Calculated properties

Calculations on lithium metagermanate (Li2GeO3) in Cmc21 with r²SCAN yield a m*h,a of 2.9 mₑ, a mh* (∥ c) of 3.2 mₑ and an effective mass of holes in the b direction of 8.1 mₑ.

Calculations on Cd2Sn2SbP3 in C2 with r2SCAN+rVV10 yield an effective hole mass along a direction tilted 12° from the normal to the b–c plane of 0.31 mₑ, an effective mass of holes in the b direction of 0.40 mₑ and an effective hole mass along a direction tilted 12° from the c axis of 0.47 mₑ.

With r²SCAN, we obtain for TlGaMo2O8 in P-3m1 a hole eff. mass (ab plane) of 8.7 mₑ and a mh* (∥ c) of 1.2 mₑ.

Calculations on Na2BaPtH8 in P-3m1 with r²SCAN yield a hole eff. mass (ab plane) of 0.52 mₑ and a mh* (∥ c) of 8.9 mₑ.

Calculations on Ce3O4Br in Cmcm with r2SCAN+U yield a mh* (∥ c) of 13 mₑ and a m*h,a of 15 mₑ.

Calculations on NaLi3SiO4 in I41/a with r²SCAN yield a hole eff. mass (ab plane) of 11 mₑ and a mh* (∥ c) of 19 mₑ.

With r2SCAN+rVV10, we obtain for Cs2Sc2HfSe6 in C2/m a m*h,a of 0.38 mₑ, an effective mass of holes in the b direction of 0.39 mₑ and an effective hole mass along the ab-plane normal of 26 mₑ.

With r2SCAN+rVV10, we obtain for Na(BF4)2 in C2/m an effective mass of holes in the b direction of 2.8 mₑ and a hole effective mass at 2° from the a axis of 27 mₑ.

Calculations on TlAuH2F8 in P-1 with r2SCAN+rVV10 yield a hole effective mass at 9° from the a axis of 0.81 mₑ and an effective mass of holes at 7° to the b-axis of 4.1 mₑ.

Calculations on HoBiBr6 in C2 with r2SCAN+rVV10 yield an effective hole mass along a direction tilted 5° from the normal to the b–c plane of 1.3 mₑ, an effective hole mass along a direction tilted 5° from the c axis of 2.4 mₑ and an effective mass of holes in the b direction of 2.8 mₑ.

Calculations on LiGa(NH2)4 in P21/c with r2SCAN+rVV10 yield a hole effective mass mh* at 4° from the (001) normal of 1.0 mₑ.

Calculations on Li2PtI6 in R-3 with r2SCAN+rVV10 yield a hole eff. mass (ab plane) of 3.0 mₑ and a mh* (∥ c) of 0.72 mₑ.

With r²SCAN, we obtain for LiSmS2 in R-3m a hole eff. mass (ab plane) of 2.3 mₑ and a mh* (∥ c) of 0.44 mₑ.

Calculations on CrSn3Br2Cl6 in C2/m with r2SCAN+U+rVV10 yield an effective mass of holes in the b direction of 0.87 mₑ and a mh* (∥ c) of 1.4 mₑ.

Calculations on C2H8NCl in P21/m with r2SCAN+rVV10 yield a hole effective mass at 19° from the a axis of 4.0 mₑ, an effective mass of holes in the b direction of 5.5 mₑ and a hole effective mass mh* at 19° from the (001) normal of 15 mₑ.

With r2SCAN+rVV10, we obtain for C6H10FNO4 in P-1 a hole effective mass at 6° from the a axis of 8.8 mₑ, a mh* at 26° from [01−1] of 28 mₑ and a mh* at 14° from [011] of 43 mₑ.